Computed values

Task: estimate the PBEsol+D3 result for monoclinic CuAgGe2N2O2 (space group #6).
Answer: calculated direct gap E_g,dir 1.534 eV

Task: estimate the r2SCAN meta-GGA result for cubic MgSc2Ga intermetallic (space group #225).
Answer: mass per unit volume 3.782 g/cm3, average nearest-neighbour interatomic distance 2.971 Å, lattice parameter along the a axis 6.861 Å and average distance from the Ga site to its 8 nearest neighbors 2.971 Å

Q: What does DFT-LDA give for rhombohedral Ge2MnSe4 (space group #166) (under 1 GPa pressure)?
A: The total magnetic moment per atom is 0.46 Bohr magnetons per atom.

Q: What does DFT (PBEsol) give for tetragonal BaAgGa3 intermetallic (space group #107) ((001) in-plane biaxial strain of +2.4%) (remark: doubtful)?
A: The DOS within ~0.2 eV of E_F is 0.451 states/eV per atom and the elastic strain energy is 5.643 meV/atom.

Q: What does HSE12+SOC give for trigonal lanthanum hafnium niobium oxide (LaHfNbO6) (space group #163) (+1% (0001) biaxial strain, out-of-plane dimension fixed)?
A: The calculated direct gap E_g,dir is 5.809 eV.

Task: estimate the r2SCAN meta-GGA result for cubic PtAlPb intermetallic (space group #216) (remark: without LO-TO splitting).
Answer: top zone-centre optical mode 188 cm^-1

Q: What does DFT (PBEsol) give for tetragonal Nb2Mo2V3CrC4 (space group #107)?
A: The bulk modulus is 271 GPa.

Task: estimate the rev-vdW-DF2 result for orthorhombic potassium lithium titanium telluride (K2Li2TiTe4) (space group #21).
Answer: calculated VBM–CBM gap 0.93 eV

Task: estimate the r2SCAN meta-GGA result for Fe2P-type Pt2Ge (space group P-62m).
Answer: atomic volume 15.5 Å³ per atom

Task: estimate the DFT (PBEsol) result for Sc2S3 (space group C2/m).
Answer: atomic volume 20.6 Å³ per atom

Task: estimate the r2SCAN meta-GGA result for rhombohedral BaBiO3 (space group R-3) (+0.75% biaxial strain in the (11-20) plane) (remark: doubtful: two programs disagree under PBEsol).
Answer: distance from barium to the closest atom in its first coordination shell 2.710 Å and longest Ba bond length in the first coordination shell 2.824 Å

Task: estimate the rev-vdW-DF2 result for rhombohedral Mg2Cd3Se3Te2 (space group #160).
Answer: E_f -0.73 eV atom⁻¹

Task: estimate the HSE06 hybrid DFT result for Li2CdCl2Br2 (space group Cmmm) (on the lattice of Li2MgCl2Br2).
Answer: calculated VBM–CBM gap 4.43 eV

Q: What does HSEsol give for BaPd2Ge (space group R-3m)?
A: The DOS within ~0.2 eV of E_F is 0.511 states/eV per atom.

Q: What does rVV10+SOC give for orthorhombic iron monoboride (FeB) (space group #63) ([100]–[001] shear strain: +2.25%)?
A: The total magnetic moment per atom is 0.72 Bohr magnetons per atom.
Experiment gives unstrained FeB (Pnma) a saturation moment per atom of 0.56 μB (extrapolated to 0 K).

Q: What does rVV10 give for monoclinic PbBrI (space group #11) ((100) in-plane biaxial strain of -1%)?
A: The calculated VBM–CBM gap is 2.18 eV.

Q: What does TASK give for SrCoO6Br (space group P312) (+1% uniaxial strain along [0001])?
A: The calculated direct gap E_g,dir is 1.589 eV.

Task: estimate the TM result for rhombohedral In4Se3S (space group #160) (uniaxial strain ∥ [11-20]: -1%).
Answer: calculated direct gap E_g,dir 0.795 eV

Q: What does r2SCAN+SOC give for trigonal gallium tin antimonide (GaSnSb) (space group #164)?
A: The E_f is -0.09 eV atom⁻¹.

Q: What does r2SCAN meta-GGA give for orthorhombic molybdenum tungsten boride (MoWB) (space group #63) (at the lattice parameters of NbWB)?
A: The room-temperature resistivity is 18.9 μΩ cm.

Task: estimate the r2SCAN meta-GGA result for anatase-type zirconia (space group #141).
Answer: total-energy difference E − E_P21/c 48.03 meV/atom

Task: estimate the HISS result for triclinic Mo4Ag intermetallic (space group #2).
Answer: calculated VBM–CBM gap 0.00 eV

Q: What does DFT (PBEsol) give for monoclinic ZnCd2C3N6 (space group #12) (remark: doubtful)?
A: The hole effective mass (harmonic mean over directions) is 0.822 m_0.

Q: What does HSE12+SOC give for SrRu2P2 (space group Fmmm)?
A: The DOS within ~0.4 eV of E_F is 0.215 states/eV per atom.